Relaxed structures from a DFT study of N on O's site near the interface of amorphous HfO2 on amorphous InGaZn4O7

They can include metastable forms and reference structures, such as a clean host or a free molecule. Learned potentials proposed many of the starting structures, and made any amorphous part.

A periodic cell (Ga11Hf40In11NO156Zn44, charge +1), relaxed in r2SCAN:
263
Lattice="11 0 0 0 11 0 0 0 26.5684" pbc="T T T"
O 3.03 6.412 0.581
O 10.997 7.15 0.582
O 6.358 8.868 0.811
In 1.435 2.539 0.863
O 9.568 9.504 0.872
Zn 10.995 10.831 1.005
Zn 7.278 7.144 1.102
O 1.796 10.005 1.204
Zn 2.79 8.354 1.33
O 6.164 5.566 1.375
Zn 5.831 1.837 1.471
O 1.26 4.509 1.461
In 7.75 10.416 1.546
O 5.184 10.986 1.514
Zn 3.276 0.087 2
O 10.797 1.583 2.009
Zn 4.386 5.961 1.993
Zn 10.121 7.921 2.181
O 7.727 1.39 2.27
O 2.575 1.846 2.477
O 5.333 3.27 2.634
Zn 5.354 9.167 2.602
O 8.845 4.098 2.687
Zn 6.883 4.361 2.738
Ga 9.215 2.322 2.761
O 8.368 7.278 2.763
O 4.065 7.792 2.762
Zn 1.399 5.176 3.219
O 6.958 9.902 3.542
O 3.389 5.412 3.615
Zn 0.913 1.836 3.709
O 0.054 6.512 3.65
In 3.663 3.204 3.77
O 10.226 9.176 3.888
O 3.952 10.53 3.901
In 8.993 5.713 4.116
Zn 5.731 0.254 4.357
O 1.647 3.526 4.424
O 9.9 1.859 4.501
Zn 8.17 8.7 4.464
O 7.06 4.871 4.649
Ga 3.52 7.023 4.617
O 2.134 8.361 4.561
Zn 10.106 10.932 4.713
Ga 0.35 7.959 4.768
O 4.966 2.043 5.039
O 1.252 0.304 5.072
Ga 2.72 10.037 5.128
Zn 6.313 3.35 5.482
O 5.025 7.408 5.606
O 8.238 7.196 5.661
Zn 1.002 4.693 5.916
O 10.011 4.96 5.853
Zn 9.523 3.066 6.092
Zn 6.476 6.151 6.086
O 8.852 10.362 6.08
O 2.359 6.099 6.24
O 5.985 10.835 6.337
Ga 1.153 1.348 6.633
O 0.054 7.929 6.573
O 7.732 2.408 6.714
Zn 5.335 8.97 6.719
Zn 4.652 1.273 6.78
O 3.293 9.52 6.844
Ga 7.66 0.489 6.921
O 0.429 2.996 6.912
O 5.315 4.513 6.87
In 9.431 6.568 7.324
O 2.821 1.138 7.393
Zn 10.167 9.566 7.37
Zn 3.671 5.285 7.483
Zn 1.946 7.653 7.553
O 0.053 0.309 7.69
O 7.605 5.517 7.962
O 6.322 8.327 8.314
In 6.561 3.65 8.41
O 5.214 2.013 8.495
Ga 2.658 10.462 8.451
O 7.678 0.258 8.733
Zn 0.619 3.879 8.712
O 10.68 5.575 8.718
O 9.38 8.384 8.747
O 3.463 6.899 8.825
O 1.436 9.102 8.807
O 2.586 4.147 8.875
Zn 3.298 2.357 9.207
Ga 0.226 0.922 9.433
Zn 4.625 8.352 9.428
Zn 5.74 0.549 9.629
In 6.734 6.452 9.604
O 4.189 10.249 9.575
O 2.031 0.773 9.822
O 10.663 2.593 9.811
In 7.692 9.34 9.795
O 5.335 4.889 10.015
In 10.941 8.941 10.31
Zn 8.274 1.348 10.429
O 7.366 3.113 10.396
In 3.28 5.514 10.439
O 10.091 10.878 10.38
Ga 10.284 5.911 10.459
O 6.053 8.002 10.834
O 8.431 6.111 10.874
O 4.076 2.09 11.029
O 0.548 7.106 11.06
O 6.905 10.988 11.093
Zn 5.577 3.353 11.356
O 8.94 8.864 11.495
In 3.331 10.981 11.523
Zn 8.421 4.253 11.634
O 10.423 4.547 11.715
Zn 10.773 2.62 11.773
O 1.587 9.79 11.911
O 2.292 4.593 12.067
O 3.72 6.894 12.081
Zn 2.069 7.953 12.173
O 9.089 1.593 12.306
Zn 9.413 10.619 12.254
Zn 2.755 2.667 12.39
Zn 8.319 7.378 12.543
Ga 5.178 7.949 12.56
O 4.724 9.738 12.573
Zn 6.389 10.784 12.949
O 1.034 1.81 12.959
Zn 0.57 5.448 13.061
O 5.155 4.011 13.158
O 6.56 7.033 13.408
O 3.738 0.935 13.459
O 8.19 4.096 13.562
Zn 3.493 5.122 13.597
Zn 1.056 10.853 13.682
O 6.558 1.615 13.794
O 1.407 7.112 13.78
Ga 8.292 2.265 13.89
O 9.571 6.655 13.868
O 10.222 9.966 13.884
Zn 6.49 5.088 13.969
Zn 10.759 8.113 14.342
O 7.192 9.6 14.288
O 2.966 3.207 14.382
O 10.95 4.257 14.618
Zn 4.092 10.262 14.597
Hf 4.822 2.239 14.676
O 4.538 8.217 14.726
O 2.199 9.714 14.87
Hf 1.147 2.678 14.969
O 9.349 1.53 15.209
Hf 9.289 5.235 15.316
O 3.145 5.754 15.425
Hf 2.604 7.709 15.419
Hf 8.774 10.33 15.388
Hf 6.539 7.854 15.518
O 1.006 0.845 15.599
O 7.281 5.892 15.595
O 4.778 0.699 16.032
O 5.134 3.77 16.045
O 8.491 8.344 16.119
O 8.211 3.745 16.245
O 0.67 7.944 16.168
O 7.547 0.48 16.543
O 10.272 9.99 16.649
O 1.861 3.293 16.789
Hf 1.334 10.263 16.854
O 5.432 6.596 17.018
O 5.903 9.126 17.007
Hf 3.414 4.617 17.098
O 9.815 6.009 17.09
O 2.935 8.782 17.183
Hf 8.743 2.061 17.277
Hf 6.637 4.745 17.379
Hf 10.125 8.01 17.478
Hf 5.869 0.093 17.66
O 1.998 0.664 18.082
O 10.287 3.502 18.096
Hf 4.512 7.955 18.174
O 10.212 1.024 18.305
O 2.99 6.236 18.28
O 7.312 2.953 18.403
Hf 0.966 2.276 18.497
O 4.923 4.306 18.492
O 0.38 9.36 18.673
O 7.731 5.882 18.769
O 8.772 8.704 18.921
O 7.577 0.394 19
O 4.778 9.895 18.989
O 5.116 1.511 19.201
O 2.365 3.802 19.174
Hf 9.627 5.117 19.168
O 0.243 6.755 19.225
Hf 9.399 10.631 19.603
O 5.637 7.407 19.833
Hf 1.871 5.697 20
Hf 4.23 3.239 20.061
Hf 7.69 7.644 20.233
Hf 7.278 2.051 20.382
Hf 1.141 8.854 20.404
O 0.741 1.962 20.509
O 8.716 3.678 20.471
Hf 4.417 0.006 20.574
O 2.768 7.57 20.608
O 0.017 4.659 20.724
O 2.457 10.35 20.651
O 9.06 1.172 20.886
O 9.044 6.423 20.935
O 5.919 3.488 21.106
O 10.946 10.38 21.103
O 3.42 1.7 21.247
O 3.541 4.966 21.184
O 8.412 9.556 21.307
O 6.228 0.523 21.422
Hf 10.169 2.766 21.531
Hf 4.72 7.415 21.672
O 4.779 9.45 21.887
Hf 1.678 0.759 21.958
O 0.016 8.025 22.071
O 6.785 7.974 22.114
O 1.396 5.949 22.311
Hf 10.231 5.898 22.461
Hf 6.699 10.001 22.642
O 7.723 2.503 22.703
O 5.736 5.955 22.698
O 1.646 3.091 22.867
Hf 9.952 9.939 22.895
O 10.862 1.118 22.989
Hf 6.515 4.124 22.987
Hf 2.83 4.573 23.046
O 1.772 9.714 23.146
O 10.288 3.946 23.199
O 8.296 5.528 23.445
O 3.561 7.335 23.37
Hf 1.546 7.722 23.453
O 4.585 3.588 23.636
O 8.3 10.907 23.579
O 8.906 8.305 23.8
O 2.435 0.968 23.916
Hf 7.183 7.146 24.103
O 5.632 0.674 24.288
Hf 0.474 2.438 24.54
O 0.015 6.754 24.523
O 6.13 8.957 24.474
Hf 7.712 1.537 24.615
O 2.454 5.614 24.777
O 10.871 9.691 24.8
Hf 4.041 2.038 24.93
Zn 9.119 4.177 24.894
O 7.191 3.616 24.977
O 9.502 2.093 25.127
Hf 1.996 10.439 25.226
O 5.746 6.139 25.313
Hf 3.961 6.905 25.352
O 2.105 8.282 25.479
O 2.322 3.031 25.575
O 10.925 4.147 25.735
Hf 9.883 8.144 25.68
O 8.208 7.08 25.947
N 3.475 8.851 25.861
Hf 5.469 10.299 25.953
O 3.67 0.394 26.071
O 0.801 0.932 26.074
O 7.21 0.32 26.256
Zn 6.028 4.436 26.342
O 5.125 2.736 26.441
Hf 1.088 5.647 26.373

A periodic cell (Ga11Hf40In11NO156Zn44, charge -1), relaxed in r2SCAN:
263
Lattice="11 0 0 0 11 0 0 0 26.5684" pbc="T T T"
O 7.612 8.827 0.161
N 4.734 8.553 0.387
O 10.846 7.223 0.544
O 2.913 6.529 0.638
In 1.606 2.619 0.789
Zn 7.399 6.999 0.963
O 9.869 9.649 1.067
Zn 0.278 10.909 1.104
Zn 6.039 1.8 1.315
O 6.16 5.551 1.319
O 1.299 4.554 1.421
Zn 2.951 8.447 1.412
O 1.945 10.037 1.535
In 7.998 10.49 1.493
O 5.357 10.963 1.512
O 10.976 1.691 2.013
Zn 4.41 6.09 1.952
Zn 3.469 0.099 2.081
Zn 10.218 7.996 2.226
Zn 5.465 9.002 2.258
O 7.893 1.358 2.386
O 2.736 1.895 2.395
O 5.523 3.157 2.567
O 8.933 4.102 2.647
Zn 6.963 4.369 2.668
O 8.456 7.198 2.699
Ga 9.369 2.345 2.764
O 4.194 7.755 3
Zn 1.531 5.15 3.194
O 6.996 9.745 3.352
O 3.506 5.355 3.605
Zn 1.084 1.819 3.673
In 3.832 3.195 3.702
O 0.161 6.477 3.667
O 10.261 9.126 3.97
O 4.006 10.602 3.967
In 9.097 5.675 4.082
Zn 5.844 0.136 4.247
Zn 8.191 8.574 4.309
O 1.781 3.491 4.423
O 10.012 1.86 4.512
O 7.139 4.852 4.611
O 2.197 8.329 4.649
Ga 3.621 6.979 4.662
Zn 10.163 10.925 4.699
Ga 0.422 7.915 4.802
O 5.088 2.017 4.995
O 1.311 0.292 5.061
Ga 2.778 10.019 5.128
Zn 6.413 3.32 5.433
O 8.307 7.171 5.627
O 10.082 4.937 5.849
O 5.053 7.311 5.789
Zn 1.084 4.649 5.88
Zn 9.598 3.042 6.083
Zn 6.563 6.104 6.072
O 8.931 10.409 6.101
O 2.417 6.064 6.244
O 6.068 10.805 6.28
Ga 1.217 1.337 6.611
O 0.111 7.897 6.61
Zn 4.71 1.246 6.709
O 7.803 2.41 6.73
Zn 5.404 8.964 6.719
Ga 7.708 0.493 6.918
O 0.494 2.978 6.92
O 5.379 4.459 6.855
O 3.355 9.52 6.863
In 9.484 6.549 7.305
Zn 10.203 9.553 7.349
O 2.888 1.141 7.383
Zn 3.761 5.291 7.465
Zn 2.017 7.647 7.543
O 0.155 0.274 7.694
O 7.647 5.517 7.951
O 6.376 8.344 8.342
In 6.612 3.623 8.387
Ga 2.697 10.461 8.442
O 5.264 1.979 8.459
O 7.707 0.257 8.735
Zn 0.675 3.878 8.704
O 10.699 5.551 8.723
O 9.422 8.387 8.748
O 3.52 6.887 8.826
O 1.512 9.076 8.834
O 2.637 4.144 8.87
Zn 3.356 2.35 9.166
Ga 0.265 0.922 9.425
Zn 4.654 8.355 9.434
Zn 5.767 0.536 9.621
In 6.751 6.454 9.584
O 4.22 10.247 9.586
O 2.068 0.771 9.815
O 10.702 2.594 9.803
In 7.729 9.338 9.796
O 5.367 4.886 10.01
In 10.976 8.946 10.293
Zn 8.292 1.339 10.426
O 7.386 3.106 10.386
In 3.311 5.505 10.438
O 10.123 10.886 10.381
Ga 10.296 5.912 10.454
O 6.067 7.987 10.846
O 8.443 6.118 10.862
O 4.092 2.101 11.015
O 0.556 7.107 11.054
O 6.925 10.982 11.097
Zn 5.589 3.354 11.35
O 8.963 8.868 11.496
In 3.338 10.982 11.514
Zn 8.424 4.261 11.618
O 10.425 4.547 11.712
Zn 10.776 2.62 11.765
O 1.59 9.791 11.909
O 2.296 4.591 12.061
O 3.721 6.898 12.075
Zn 2.07 7.951 12.169
O 9.091 1.593 12.301
Zn 9.435 10.62 12.258
Zn 2.75 2.66 12.379
Zn 8.312 7.387 12.534
Ga 5.178 7.952 12.565
O 4.729 9.744 12.572
O 1.024 1.808 12.959
Zn 6.394 10.786 12.953
Zn 0.559 5.449 13.067
O 5.139 4.018 13.15
O 3.723 0.942 13.441
O 6.563 7.041 13.409
O 8.168 4.1 13.536
Zn 3.469 5.109 13.616
Zn 1.051 10.858 13.691
O 6.542 1.624 13.788
O 1.395 7.114 13.769
Ga 8.277 2.271 13.877
O 9.56 6.657 13.857
O 10.214 9.964 13.9
Zn 6.474 5.1 13.953
O 7.181 9.605 14.301
O 2.939 3.2 14.376
Zn 10.747 8.109 14.355
O 10.924 4.255 14.614
Zn 4.079 10.267 14.592
Hf 4.8 2.246 14.678
O 4.532 8.216 14.712
O 2.186 9.717 14.863
Hf 1.127 2.679 14.984
O 9.335 1.529 15.193
Hf 9.261 5.245 15.311
O 3.097 5.753 15.433
Hf 2.591 7.717 15.416
Hf 8.766 10.305 15.417
Hf 6.517 7.86 15.542
O 0.997 0.841 15.606
O 7.245 5.896 15.591
O 4.76 0.694 16.013
O 5.073 3.772 16.035
O 8.479 8.339 16.127
O 8.169 3.745 16.195
O 0.658 7.92 16.163
O 7.542 0.46 16.558
O 10.279 9.971 16.679
O 1.82 3.303 16.8
Hf 1.328 10.264 16.889
O 5.37 6.594 17.007
O 5.884 9.116 17.038
Hf 3.352 4.652 17.14
O 9.78 6.011 17.071
Hf 8.726 2.078 17.229
O 2.922 8.794 17.161
Hf 6.584 4.728 17.357
Hf 10.144 7.987 17.52
Hf 5.831 0.089 17.679
O 1.924 0.692 18.117
O 10.227 3.509 18.055
Hf 4.465 7.94 18.202
O 10.137 1.02 18.309
O 7.235 2.886 18.321
O 2.956 6.261 18.327
Hf 0.878 2.306 18.528
O 4.869 4.304 18.49
O 7.666 5.83 18.705
O 0.439 9.301 18.696
O 8.768 8.691 18.925
O 7.461 0.307 19.027
O 4.673 9.924 18.974
O 5.081 1.53 19.208
O 2.28 3.844 19.189
Hf 9.551 5.133 19.168
O 0.169 6.694 19.194
Hf 9.314 10.63 19.62
O 5.588 7.434 19.845
Hf 4.155 3.289 20.096
Hf 1.78 5.691 20.098
Hf 7.179 2.031 20.313
Hf 7.629 7.711 20.284
O 8.621 3.673 20.389
O 0.567 2.041 20.521
Hf 1.086 8.893 20.504
Hf 4.344 0.037 20.574
O 2.688 7.58 20.639
O 2.38 10.393 20.709
O 10.9 4.685 20.783
O 8.947 1.178 20.856
O 8.968 6.444 20.885
O 5.882 3.478 21.088
O 10.818 10.405 21.098
O 3.306 1.75 21.154
O 3.463 4.941 21.253
O 8.311 9.544 21.3
O 6.148 0.568 21.442
Hf 9.96 2.802 21.607
Hf 4.631 7.432 21.719
Hf 1.549 0.862 21.914
O 4.735 9.486 21.852
O 6.698 7.972 22.144
O 10.905 7.974 22.082
O 1.363 5.931 22.346
Hf 10.156 5.929 22.471
O 7.826 2.58 22.669
O 5.634 5.921 22.678
Hf 6.633 10.044 22.68
O 1.584 3.12 22.884
O 10.795 1.171 23.04
Hf 6.499 4.12 22.952
Hf 9.934 9.891 22.967
O 1.365 9.733 23.077
Hf 2.802 4.573 23.196
O 10.192 3.997 23.28
O 8.164 5.552 23.258
O 3.531 7.468 23.397
O 4.565 3.488 23.593
Hf 1.474 7.668 23.562
O 8.284 10.944 23.57
O 2.557 0.864 23.718
O 8.701 8.36 23.902
Hf 7.041 7.073 24.086
O 5.718 0.658 24.214
O 5.925 8.907 24.407
O 10.87 6.767 24.499
Hf 7.76 1.608 24.627
Hf 0.335 2.599 24.569
Hf 4.08 1.871 24.811
O 2.373 5.795 24.804
O 10.686 9.698 24.913
O 7.156 3.66 24.952
Hf 1.811 10.473 25.016
Zn 8.998 4.625 25.106
O 9.492 2.107 25.258
O 5.563 6.135 25.256
O 2.34 3.022 25.409
O 2.177 8.5 25.352
Hf 3.953 7.297 25.543
O 3.684 0.026 25.818
O 10.881 4.238 25.78
O 8.322 6.475 25.775
Hf 9.551 8.258 25.832
O 0.874 0.984 26.046
Hf 5.593 10.21 25.987
O 7.213 0.544 26.344
Zn 5.841 4.425 26.256
O 5.023 2.655 26.384
Hf 1.021 5.786 26.379

A periodic cell (Ga11Hf40In11NO156Zn44, charge -1), relaxed in r2SCAN:
263
Lattice="11 0 0 0 11 0 0 0 26.5684" pbc="T T T"
N 4.462 8.566 0.273
O 10.928 7.106 0.548
O 2.915 6.382 0.682
In 1.494 2.499 0.849
O 6.917 8.986 0.844
O 9.749 9.504 0.871
Zn 7.346 7.097 1.089
Zn 0.194 10.773 1.075
O 6.178 5.551 1.322
Zn 5.936 1.8 1.399
Zn 2.902 8.404 1.443
O 1.22 4.443 1.496
O 5.202 0.005 1.563
In 8.022 10.546 1.584
O 1.832 9.953 1.66
O 10.88 1.566 2.038
Zn 4.426 6.05 1.979
Zn 3.355 0.043 2.182
Zn 10.176 7.939 2.172
Zn 5.523 9.057 2.306
O 7.829 1.446 2.354
O 2.65 1.857 2.474
O 5.433 3.226 2.585
O 8.917 4.125 2.675
Zn 6.94 4.368 2.691
Ga 9.332 2.366 2.787
O 8.441 7.227 2.77
O 4.258 7.772 2.974
Zn 1.494 5.153 3.223
O 7.029 9.899 3.529
O 3.461 5.387 3.632
Zn 1.016 1.812 3.717
In 3.763 3.196 3.738
O 0.13 6.489 3.666
O 10.247 9.157 3.917
In 9.071 5.694 4.118
O 3.96 10.622 4.057
Zn 5.793 0.171 4.333
Zn 8.179 8.631 4.381
O 9.973 1.876 4.529
O 1.737 3.493 4.464
O 7.114 4.869 4.63
Ga 3.631 7.019 4.637
O 2.19 8.328 4.626
Zn 10.131 10.93 4.713
Ga 0.399 7.947 4.772
O 5.056 2.04 5.026
O 1.253 0.28 5.107
Ga 2.725 10.014 5.184
Zn 6.38 3.345 5.457
O 8.283 7.191 5.663
O 5.031 7.33 5.803
Zn 1.059 4.668 5.918
O 10.059 4.951 5.875
Zn 9.569 3.058 6.109
Zn 6.546 6.125 6.097
O 8.913 10.417 6.126
O 2.377 6.075 6.289
O 6.019 10.824 6.372
Ga 1.185 1.344 6.645
O 0.089 7.934 6.585
Zn 4.678 1.278 6.746
O 7.775 2.42 6.748
Zn 5.376 8.975 6.745
Ga 7.685 0.502 6.941
O 0.46 2.984 6.946
O 5.361 4.481 6.878
O 3.296 9.485 6.904
In 9.475 6.571 7.323
O 2.86 1.131 7.404
Zn 10.194 9.565 7.369
Zn 3.736 5.308 7.475
Zn 2.002 7.665 7.544
O 0.136 0.278 7.732
O 7.637 5.526 7.973
In 6.596 3.639 8.406
O 6.36 8.348 8.362
O 5.241 2.003 8.491
Ga 2.665 10.458 8.473
Zn 0.655 3.889 8.725
O 10.69 5.569 8.739
O 7.705 0.27 8.758
O 9.409 8.391 8.763
O 2.617 4.146 8.888
O 3.511 6.896 8.851
O 1.483 9.071 8.863
Zn 3.334 2.357 9.194
Ga 0.248 0.93 9.457
Zn 4.639 8.362 9.457
Zn 5.753 0.542 9.625
In 6.735 6.462 9.602
O 4.203 10.254 9.601
O 2.052 0.779 9.842
O 10.681 2.602 9.82
In 7.713 9.345 9.808
O 5.354 4.892 10.029
In 10.954 8.945 10.316
Zn 8.274 1.351 10.436
O 7.375 3.117 10.403
In 3.299 5.51 10.447
O 10.111 10.886 10.403
Ga 10.278 5.919 10.47
O 8.427 6.125 10.881
O 6.052 7.993 10.867
O 4.081 2.105 11.036
O 0.532 7.11 11.092
O 6.906 10.988 11.105
Zn 5.579 3.358 11.361
O 8.941 8.87 11.509
In 3.331 10.988 11.53
Zn 8.409 4.27 11.636
O 10.409 4.554 11.727
Zn 10.761 2.631 11.78
O 1.586 9.794 11.927
O 2.281 4.599 12.068
O 3.712 6.891 12.1
Zn 2.066 7.955 12.182
O 9.077 1.601 12.307
Zn 9.414 10.628 12.262
Zn 2.739 2.671 12.385
Zn 8.299 7.388 12.552
Ga 5.166 7.95 12.584
O 4.713 9.742 12.588
O 1.017 1.819 12.963
Zn 6.379 10.786 12.955
Zn 0.555 5.459 13.069
O 5.136 4.018 13.161
O 6.55 7.029 13.425
O 3.709 0.941 13.456
O 8.167 4.105 13.557
Zn 3.472 5.126 13.609
Zn 1.048 10.861 13.691
O 6.535 1.623 13.789
O 1.392 7.118 13.786
Ga 8.268 2.275 13.883
O 9.553 6.661 13.876
O 10.21 9.968 13.89
Zn 6.47 5.089 13.981
Zn 10.745 8.117 14.348
O 7.17 9.592 14.287
O 2.939 3.209 14.379
O 10.924 4.264 14.623
Zn 4.075 10.266 14.604
Hf 4.795 2.245 14.678
O 4.521 8.211 14.721
O 2.184 9.717 14.878
Hf 1.127 2.688 14.981
O 9.327 1.529 15.191
Hf 9.271 5.251 15.335
O 3.105 5.755 15.433
Hf 2.584 7.714 15.433
Hf 8.749 10.317 15.39
Hf 6.51 7.849 15.541
O 0.987 0.848 15.592
O 7.257 5.892 15.611
O 4.755 0.695 16.017
O 5.089 3.771 16.035
O 8.472 8.342 16.119
O 8.184 3.747 16.216
O 0.65 7.937 16.166
O 7.527 0.469 16.532
O 10.254 9.99 16.646
O 1.827 3.31 16.799
Hf 1.313 10.275 16.874
O 5.375 6.584 17.014
O 5.874 9.114 17.016
Hf 3.373 4.64 17.129
O 9.807 6.019 17.102
Hf 8.721 2.066 17.237
O 2.908 8.79 17.187
Hf 6.597 4.719 17.377
Hf 10.116 8.014 17.495
Hf 5.838 0.085 17.669
O 1.938 0.703 18.083
O 10.241 3.515 18.055
Hf 4.468 7.931 18.202
O 10.155 1.03 18.296
O 7.234 2.878 18.331
O 2.961 6.244 18.306
Hf 0.897 2.31 18.516
O 4.879 4.284 18.498
O 7.681 5.815 18.726
O 0.359 9.367 18.664
O 8.746 8.672 18.918
O 7.498 0.314 18.994
O 4.723 9.894 18.972
O 5.08 1.504 19.199
O 2.304 3.817 19.201
Hf 9.567 5.12 19.18
O 0.23 6.797 19.267
Hf 9.35 10.61 19.579
O 5.623 7.428 19.836
Hf 4.176 3.25 20.094
Hf 1.813 5.674 20.091
Hf 7.202 2.006 20.327
Hf 7.647 7.701 20.305
O 8.647 3.645 20.371
Hf 1.081 8.807 20.416
O 0.619 2.01 20.515
O 2.739 7.573 20.607
O 2.388 10.34 20.575
Hf 4.352 10.991 20.561
O 10.936 4.672 20.738
O 8.976 1.132 20.848
O 8.963 6.409 20.935
O 5.885 3.431 21.105
O 10.867 10.363 21.063
O 3.325 1.691 21.179
O 3.539 4.99 21.197
O 8.339 9.526 21.28
O 6.158 0.533 21.42
Hf 9.998 2.758 21.578
Hf 4.669 7.39 21.689
Hf 1.575 0.749 21.853
O 4.699 9.462 21.89
O 10.952 7.985 22.061
O 6.693 7.999 22.161
O 1.388 5.939 22.304
Hf 10.19 5.914 22.486
O 5.738 5.887 22.61
O 7.843 2.557 22.651
Hf 6.584 10.053 22.722
O 1.7 3.234 22.943
Hf 9.878 9.872 22.862
O 10.832 1.157 22.955
Hf 6.522 4.078 22.981
O 1.63 9.706 23
O 10.28 3.957 23.208
Hf 2.917 4.669 23.159
O 8.253 5.496 23.432
O 3.568 7.304 23.378
Hf 1.539 7.686 23.489
O 4.599 3.491 23.628
O 8.275 10.901 23.56
O 2.382 0.987 23.774
O 8.825 8.276 23.78
Hf 7.08 7.083 24.101
O 5.712 0.634 24.201
Hf 0.516 2.476 24.505
O 10.92 6.725 24.469
O 6.084 8.924 24.489
Hf 7.733 1.512 24.668
O 10.769 9.682 24.737
O 2.377 5.7 24.831
Hf 4.073 1.874 24.857
Zn 9.117 4.155 24.905
O 7.17 3.581 24.974
Hf 1.841 10.429 24.985
O 9.53 2.094 25.106
O 5.588 6.1 25.224
O 2.121 8.416 25.309
O 2.378 2.925 25.572
Hf 3.899 7.176 25.564
Hf 9.832 8.103 25.646
O 10.954 4.104 25.74
O 3.647 0.031 25.782
O 8.191 6.963 25.891
O 0.824 0.869 26.056
Hf 5.538 10.133 26.099
O 7.259 0.457 26.347
Zn 5.886 4.419 26.266
O 5.085 2.631 26.383
Hf 1.073 5.628 26.426
